Q: What does r²SCAN give for Al6ScY2Zn6 (space group Fmmm, #69)?
A: The average DOS within approximately ±0.4 eV of the Fermi level is 0.261 states/eV per atom.

Task: estimate the GGA-PBEsol result for Ti6MoCu (space group I4/mmm) (remark: doubtful: it relaxed to a cell whose proportions differ from the given one's by over 8%).
Answer: average DOS within approximately ±0.4 eV of the Fermi level 1.240 states/eV per atom

Task: estimate the r²SCAN result for As6Cu4N12O (space group I-43m, #217) (3 GPa) (remark: doubtful: the average over energy may be far from the value at the Fermi level itself, and can even change the other way).
Answer: average DOS within approximately ±0.4 eV of the Fermi level 0.470 states/eV per atom and spin polarisation near the Fermi level -61.31 %

Q: What does HSE give for Al8CoCu4Rh3 (space group Imm2, #44) (+1.5% equibiaxial strain in (001))?
A: The average DOS within approximately ±0.4 eV of the Fermi level is 0.087 states/eV per atom.

Task: estimate the r²SCAN result for Al3Co2Fe7 (space group C2/m, #12).
Answer: average DOS within approximately ±0.4 eV of the Fermi level 0.644 states/eV per atom, spin polarisation near the Fermi level -42.68 % and maximum site-projected spin moment 2.636 μ_B

Q: What does HSE give for Al2In4NSb5 (space group Pm, #6)?
A: The average DOS within approximately ±0.4 eV of the Fermi level is 0.104 states/eV per atom.

Q: What does GAM give for BaO8P2Sc (space group P-3m1, #164)?
A: The average DOS within approximately ±0.4 eV of the Fermi level is 0.719 states/eV per atom.

Task: estimate the BEEF-vdW result for Ba3Cu4Sb4 (space group C2/m, #12) (2 GPa).
Answer: average DOS within approximately ±0.4 eV of the Fermi level 0.241 states/eV per atom

Q: What does LDA give for As2In3N (space group P3m1, #156) (3 GPa)?
A: The average DOS within approximately ±0.4 eV of the Fermi level is 0.121 states/eV per atom.

Task: estimate the r2SCAN-L result for S3SeTiW (space group P3m1, #156).
Answer: average DOS within approximately ±0.4 eV of the Fermi level 0.280 states/eV per atom

Task: estimate the r²SCAN result for Mo3NbS7Se (space group P3m1, #156).
Answer: average DOS within approximately ±0.4 eV of the Fermi level 0.202 states/eV per atom

Q: What does PBEsol+U give for U4Te3O4 (space group I4/mmm) (+4.5% uniaxial strain along [001]) (remark: doubtful)?
A: The average DOS within approximately ±0.4 eV of the Fermi level is 0.647 states/eV per atom and the spin polarisation near the Fermi level is 88.12 %.